Calculated properties

PBEsol predicts that the band of the antisymmetric Si-O stretch of O bonded to two Si (one mode per cell) at the reacting site before the step O-SiH2I* + H2O → O-SiH2(OH)* + HI (earlier: SiH2I2 binds at O-H and loses I as HI) on low-cristobalite SiO<sub>2</sub>(101) (single-silanol coverage: 4.9 nm⁻²) (A<sub>cell</sub> = 1.6 nm²) (remark: not checked against measurements) has an IR intensity per cell from the dynamic dipole normal to the surface of 290 km/mol.
PBEsol gives the band of the Si-N stretch of NH bonded to Mo and Si (mixed with the Mo-N stretch of NH bonded to Mo and Si; motion of the slab's own bonds; one mode per cell) at the reacting site after the step N-H* + MoO2Cl2 → N-MoO2Cl* + HCl on Si(100)-(2×1), with one NH2 and one H on each dimer, and every NH2 on the same side of the row (1.2 nm² cell) (remark: not checked against measurements; the product may have lower forms) an IR intensity per cell from the dynamic dipole normal to the surface of 0.0 km/mol.